Crystal & Symmetry & Case & Method & Remark & Result & lab value \\
\hline
delafossite YCuO2 & R-3m & Lu substituting for Y (Lu(Y)), 1 in 7 & HSE & - & calculated largest E_g near the Fermi energy 3.967 eV; calculated energy gap between occupied and unoccupied states 3.967 eV & undoped YCuO2 (phase not stated): optical gap 3.5 eV \\
ZrTa4C5 & I4/mmm & - & GGA-PBEsol & - & bulk modulus B_0 321 GPa & - \\
Mg3Y2Cu2 & Cmmm & - & GGA-PBEsol & - & volume per atom 21.7 Å^3/atom & - \\
RuNi4Al5 (110) & C2/m & 7.7 Å film & TM & - & electronic density of states near the Fermi level (within about 0.2 eV) 0.503 states/eV per atom & - \\
InGa4Al3P8 & P-42m & Ge substituting for P (Ge(P)) (next to 1 Al, 2 Ga and 1 In), 1 in 16 & r²SCAN & - & unit-cell edge length a 5.505 Å; c 11.18 Å; average bond length at the dopant site (4 nearest neighbors) 2.477 Å; ΔV_atom/V_atom 0.797 % & - \\
beta-tellurium monoiodide & C2/m & neutral vacancy on the Te sublattice (V(Te)) (3-fold site), 24-atom cell & r2SCAN+D4+SOC & - & calculated largest E_g near the Fermi energy 0.631 eV; calculated energy gap between occupied and unoccupied states 0.631 eV & undoped TeI (β, C2/m): band gap 0.78 eV (single crystal, thermal gap from conductivity, electrical conductivity vs temperature) \\
CrFeSi (110) & F-43m & 9.4 Å film & MS2 & doubtful: it includes the strain energy of another functional's geometry & specific surface energy 3.07 J/m2 & - \\
YNi2Zn3 & P6/mmm & Sr substituting for Y, 1 in 6 & HSE & - & electronic density of states near the Fermi level (within about 0.4 eV) 0.438 states/eV per atom & - \\
CaSc4Pd5 (110) & P4/mmm & 7.0 Å film & HSE & - & electronic density of states near the Fermi level (within about 0.2 eV) 0.498 states/eV per atom & - \\
GeAs2Te4 & R-3m & - & rev-vdW-DF2 & - & unit-cell edge length a 4.122 Å; c 39.67 Å & a = 4.083, c = 40.38 Å (trigonal) \\
MgCu2In & - & (110) surface slab, about 11 Å thick, with Au for the outermost Cu & BEEF-vdW & - & electronic density of states near the Fermi level (within about 0.2 eV) 0.300 states/eV per atom & - \\
AlPTe2Se2 & P1 & - & r²SCAN & doubtful & hole effective mass m_h* harmonically averaged over directions 0.793 m₀ & - \\